| Compound | Symmetry | Functional | Result |
|---|---|---|---|
| Ba3Bi | P21/m | r2SCAN+rVV10 | elastic constant C44 13.4 GPa; elastic constant C55 5.4 GPa; elastic constant C66 7.6 GPa; elastic constant C15 2.7 GPa; elastic constant C25 -0.4 GPa; elastic constant C35 0.5 GPa |
| CsVPS5 | P-1 | r2SCAN+rVV10 | elastic constant C45 -3.3 GPa; elastic constant C46 -0.1 GPa; elastic constant C56 0.4 GPa |
| Cu2O(SeO4) | C2/m | r2SCAN | elastic constant C44 20.3 GPa; elastic constant C55 42.2 GPa; elastic constant C66 21.1 GPa; elastic constant C15 20.7 GPa; elastic constant C25 23.7 GPa; elastic constant C35 47.6 GPa |
| Ba6Bi2PN | P21/c | r2SCAN+rVV10 | elastic constant C46 1.9 GPa |
| Hf2Ni3AuAl2 | P3m1 | r2SCAN | elastic constant C11 286 GPa; elastic constant C12 117 GPa; elastic constant C13 101 GPa; elastic constant C33 293 GPa; elastic constant C44 81.9 GPa; elastic constant C14 8.0 GPa |
| NbNiRh | Amm2 | r2SCAN | elastic constant C11 372 GPa; elastic constant C12 187 GPa; elastic constant C13 158 GPa; elastic constant C22 244 GPa; elastic constant C23 226 GPa; elastic constant C33 328 GPa |
| K4P4O12·2H2O | P-1 | r2SCAN | elastic constant C24 0.8 GPa; elastic constant C25 2.2 GPa; elastic constant C26 -0.8 GPa; elastic constant C34 -1.2 GPa; elastic constant C35 1.6 GPa; elastic constant C36 1.4 GPa |
| Hg (quicksilver) | P6/mmm | r2SCAN | elastic constant C11 28.5 GPa; elastic constant C12 21.1 GPa; elastic constant C13 11.8 GPa; elastic constant C33 33.0 GPa; elastic constant C44 0.7 GPa |
| Pt3Cu2Zn4 | C2/m | r2SCAN | elastic constant C11 231 GPa; elastic constant C12 160 GPa; elastic constant C13 128 GPa; elastic constant C22 216 GPa; elastic constant C23 146 GPa; elastic constant C33 228 GPa |
| Y5SiBi4 | I4/m | r2SCAN+rVV10 | elastic constant C11 131 GPa; elastic constant C12 36.4 GPa; elastic constant C13 19.4 GPa; elastic constant C33 147 GPa; elastic constant C44 18.6 GPa; elastic constant C66 35.2 GPa |
| TiGeSe3 | P-1 | r2SCAN+rVV10 | elastic constant C45 -0.5 GPa; elastic constant C46 -5.3 GPa; elastic constant C56 0.6 GPa |
| Mg4Ag2ZnGa2 | P-1 | r2SCAN | elastic constant C44 28.9 GPa; elastic constant C55 27.1 GPa; elastic constant C66 36.9 GPa; elastic constant C14 2.4 GPa; elastic constant C15 -3.0 GPa; elastic constant C16 7.4 GPa |